Computed values

When a (110) film of KHg2 (about 11 Å thick) is calculated with vdW-DF-cx (remark: doubtful), the density of states within about 0.2 eV of the Fermi level is 0.455 states/eV per atom. We ran GGA-PBEsol on InAlPSb (space group P3m1) and found that its volume is 28 Å³/atom. We ran MACE-MPA-0 (machine-learned potential) on the (001) surface of MgO (space group Pm-3n) (3.8 Å film) and found that its surface energy is 2.1 J/m2. Experimentally, MgO (Fm-3m) has a surface energy of 1.2 J/m² ((001) face, extrapolated to 0 K, cleavage or contact angle). When a (100) slab of GaAl₂As₃ (space group I-4m2) (8.0 Å film) is calculated with GGA-PBEsol, the mean distance to the nearest neighbour is 2.443 Å, the distance between the film's outermost nuclei is 6.565 Å and the shortest distance between two atoms is 2.430 Å. We ran r2SCAN+D3(BJ) on a nanosheet of Sn₂GeSSe₅ (space group Cm) (3 layers) and found that its mean distance to the nearest neighbour is 2.587 Å, its height between the outermost atoms is 15.57 Å and its mean spacing of the layers is 6.184 Å. We ran r²SCAN on a (0001) slab of α-quartz germanium dioxide (5.7 Å film) and found that its surface energy is 1.9 J/m2. We ran GGA-PBE on Sb substituting for S (next to 1 Hf and 2 Sn) in HfSnS4 (space group Imma) (1 in 16) and found that its lattice constant a is 7.408 Å, its lattice constant b is 7.723 Å, its lattice constant c is 11.40 Å, its mean distance from the doped site to its 3 nearest neighbours is 2.495 Å and its change in volume per atom is 12.86 %. We ran optB86b-vdW on a neutral Si-on-C antisite (Si_C) (next to 3 Mo and 1 Si) in MoSi₂C₃ (space group P3m1) (24-atom cell) and found that its density of states within about 0.4 eV of the Fermi level is 0.338 states/eV per atom.